DFT results

With PBEsol, we obtain for rhombohedral Pb$_{3}$GeS$_{4}$ (space group R$\bar{3}$m, No. 166) a lowest optical phonon frequency at Γ (imaginary shown as negative) of -53.96 1/cm. With PET-MAD-S 1.6 (machine-learned potential), we obtain for Ti2Ru2C3N (space group Cmmm) a lowest optical phonon frequency at Γ (imaginary shown as negative) of -144.5 1/cm. Calculations on hexagonal Mg$_{2}$CoSn intermetallic (space group P6$_{3}$/mmc, No. 194) (-2% [11$\bar{2}$0] uniaxial strain) with HSE06 yield a lowest optical phonon frequency at Γ (imaginary shown as negative) of 84.84 1/cm. Calculations on Pt6SnPb5 (space group R32) (-2.25% biaxial strain in the (0001) plane) with HSE06 yield a lowest optical phonon frequency at Γ (imaginary shown as negative) of 51.66 1/cm. With r²SCAN, we obtain for tetragonal potassium magnesium hafnium telluride K$_{2}$MgHfTe$_{4}$ (space group I$\bar{4}$2m, No. 121) a lowest optical phonon frequency at Γ (imaginary shown as negative) of 52.45 1/cm. Calculations on tetragonal NbFePtPd intermetallic (space group I$\bar{4}$m2, No. 119) (constrained to the VFePtPd lattice) with PET-OMat-S (machine-learned potential) yield a lowest optical phonon frequency at Γ (imaginary shown as negative) of 143.3 1/cm. With HSE06, we obtain for WAs2 (space group C2/m) (+2% uniaxial strain along [010]) a lowest optical phonon frequency at Γ (imaginary shown as negative) of 123.3 1/cm. Calculations on orthorhombic ordered Sn$_{0.25}$Si$_{0.75}$ (space group Pmmn, No. 59) (ε$_{biax}$ = -2.25% in the (010) plane) with LDA yield a lowest optical phonon frequency at Γ (imaginary shown as negative) of 68.09 1/cm.